{"formula": "AlB₃N₂P₂", "sg": "P-6m2", "xc": "vdW-DF-cx", "direction-averaged hole mass mh (harmonic mean) [m0]": 0.215}
{"formula": "GeTe", "case": "sheet", "xc": "DFT (PBEsol)", "direction-averaged hole mass mh (harmonic mean) [m0]": 0.075}
{"formula": "MgZn₄O₅", "sg": "Cm", "xc": "DFT (PBE)", "direction-averaged hole mass mh (harmonic mean) [m0]": 0.544}
{"formula": "HfGeSi₂O₈", "sg": "Pm", "case": "+3% biaxial strain in the (010) plane", "xc": "DFT (PBE)", "direction-averaged hole mass mh (harmonic mean) [m0]": 1.817}
{"formula": "LaBiIn2O6", "sg": "P-3m1", "case": "-2.4% biaxial strain in the (0001) plane", "xc": "PBE+D3", "direction-averaged hole mass mh (harmonic mean) [m0]": 1.924, "strain energy [meV/atom]": 11.27, "half-trace of the in-plane stress tensor (compression negative) [GPa]": -4.866}
{"formula": "Mg₂HgZnS₄", "sg": "Cm", "xc": "DFT-LDA", "direction-averaged hole mass mh (harmonic mean) [m0]": 0.764}
{"formula": "CsNiCl3-type CsCdBr₃", "xc": "DFT-LDA", "remark": "doubtful", "direction-averaged hole mass mh (harmonic mean) [m0]": 0.831}
{"formula": "GeSi₃O₈", "sg": "C2", "case": "+1% biaxial strain in the (001) plane", "xc": "DFT (PBE)", "direction-averaged hole mass mh (harmonic mean) [m0]": 2.304, "strain energy [meV/atom]": 0.298, "half-trace of the in-plane stress tensor (compression negative) [GPa]": 0.540}
{"formula": "Sr₂TiSnO₆", "sg": "P4/mmm", "case": "on the lattice of Ba2TiSnO6", "xc": "LAK", "remark": "doubtful", "direction-averaged hole mass mh (harmonic mean) [m0]": 1.165}
{"formula": "alpha-NaS", "sg": "P-62m", "case": "-1% uniaxial strain along [1-100]", "xc": "PBE+D4", "direction-averaged hole mass mh (harmonic mean) [m0]": 1.062}
{"formula": "CaH4ZnO4", "case": "sheet", "xc": "GLLB-SC", "remark": "doubtful", "direction-averaged hole mass mh (harmonic mean) [m0]": 1.543}
{"formula": "Ga₂AlAs₃", "sg": "Imm2", "case": "+3% biaxial strain in the (001) plane", "xc": "DFT (PBEsol)", "direction-averaged hole mass mh (harmonic mean) [m0]": 0.082, "strain energy [meV/atom]": 13.27, "half-trace of the in-plane stress tensor (compression negative) [GPa]": 2.999}
{"formula": "ZrGe₂Si₃N₈", "sg": "C2", "xc": "rSCAN", "remark": "doubtful", "direction-averaged hole mass mh (harmonic mean) [m0]": 2.005}
{"formula": "RbKBrI", "sg": "P4/mmm", "case": "+3.6% biaxial strain in the (001) plane", "xc": "DFT (r2SCAN)", "direction-averaged hole mass mh (harmonic mean) [m0]": 1.508}
{"formula": "Ag₂PbO₂", "sg": "C2/c", "case": "-3% uniaxial strain along [100]", "xc": "DFT (PBE)", "remark": "doubtful", "direction-averaged hole mass mh (harmonic mean) [m0]": 0.966}
{"formula": "CaPbZrTiO₆", "sg": "Pm", "case": "+2% biaxial strain in the (010) plane", "xc": "DFT (PBE)", "remark": "doubtful", "direction-averaged hole mass mh (harmonic mean) [m0]": 1.944}
{"formula": "cubic RuO₄", "case": "at 2 GPa", "xc": "r2SCAN+D3(BJ)", "direction-averaged hole mass mh (harmonic mean) [m0]": 3.315}
{"formula": "YScO₃", "sg": "P6₃/mmc", "case": "+1.6% uniaxial strain along [1-100], other dimensions held", "xc": "GLLB-SC", "remark": "doubtful", "direction-averaged hole mass mh (harmonic mean) [m0]": 1.682}
{"formula": "CsRbSn₂Br₆", "sg": "P4/mmm", "xc": "DFT (PBE)", "direction-averaged hole mass mh (harmonic mean) [m0]": 0.071}
{"formula": "CHf₂O₆", "sg": "C222", "xc": "mBJ", "remark": "doubtful", "direction-averaged hole mass mh (harmonic mean) [m0]": 3.175}
{"formula": "W2MoO9", "sg": "Cmmm", "case": "+1.6% biaxial strain in the (001) plane, other dimensions held", "xc": "DFT (PBEsol)", "remark": "doubtful: the gap is so narrow that the bands may be inverted", "direction-averaged hole mass mh (harmonic mean) [m0]": 1.869}
{"formula": "KAgCl₂", "sg": "P-3m1", "xc": "rSCAN", "direction-averaged hole mass mh (harmonic mean) [m0]": 1.570}
{"formula": "Al₂B₂N₃P", "sg": "Pmm2", "xc": "SCAN", "remark": "doubtful", "direction-averaged hole mass mh (harmonic mean) [m0]": 0.966}
{"formula": "Ga₂Al₅BN₈", "sg": "P3m1", "xc": "PW91", "direction-averaged hole mass mh (harmonic mean) [m0]": 0.723}